DFT results

| compound | space group | method | remark | formation energy from the elements [eV/atom] |
|---|---|---|---|---|
| Ta3Nb2Rh | P4/mmm | PBEsol | - | -0.19 |
| ordered Rb0.5K0.25Na0.25AuSe0.5S0.5 | No. 44 | WC | doubtful: it includes the strain energy of another functional's geometry | -0.64 |
| Ag2GeSe2Te | No. 44 | r2SCAN | - | -0.19 |
| ordered W0.5Mo0.5Ru | No. 123 | LDA | - | 0.07 |
| Ta3IrGa5 | P-62m | PET-OMat-S (machine-learned potential) | - | -0.12 |
| MoN3NbTi | No. 8 | r2SCAN | - | -1.26 |
| ordered TiS0.5Se1.5 | No. 6 | rVV10 | - | -1.17 |
| Al4AsO3 | No. 139 | HSE06 | - | -0.87 |
| C3TiVW | No. 174 | PBEsol | - | -0.14 |
| NbTi6V2Zn3 | No. 65 | SevenNet-l3i5 (machine-learned potential) | - | -0.16 |
| BaF6SrZn | No. 44 | r²SCAN+rVV10 | doubtful: it includes the strain energy of another functional's geometry | -3.58 |
| CsKZrF6 | P312 | rev-vdW-DF2 | - | -3.46 |
| Pt2Ta | No. 139 | MS2 | doubtful: it includes the strain energy of another functional's geometry | -0.73 |
| Mg2N3Ta | No. 36 | PET-MAD-S 1.6 (machine-learned potential) | - | -1.29 |
| Hf2Mo3Ta | No. 35 | r2SCAN | - | 0.06 |
| ordered CdI0.5Cl1.5 | No. 8 | LDA | doubtful: it includes the strain energy of another functional's geometry | -1.13 |
| AuPtRhZr | No. 47 | vdW-DF-cx | doubtful: it includes the strain energy of another functional's geometry | -0.81 |
| Sc2RuCu2 | I4/mmm | r2SCAN | - | -0.45 |
| GaB2NAs2 | P3m1 | HSE06 | doubtful: it includes the strain energy of another functional's geometry | -0.26 |
| ScZr4 | No. 87 | PET-OMat-S (machine-learned potential) | - | 0.03 |
| CaMgZn | No. 107 | HSE06 | doubtful: it relaxed to a cell whose proportions differ from the given one's by over 8% | -0.11 |
| NaInRuH6 | P312 | PBEsol | - | -0.13 |
| AgBa2Br5 | No. 15 | optB88-vdW | doubtful: it includes the strain energy of another functional's geometry | -2.11 |
| Ag4Hf4Sc3Y | No. 8 | PET-MAD-S 1.6 (machine-learned potential) | - | -0.13 |